{"formula": "Be7HgPo6Te2", "sg": "C2", "xc": "HSE06 hybrid DFT", "calculated least direct gap [eV]": 2.09, "calculated band gap with spin-orbit coupling [eV]": 1.37}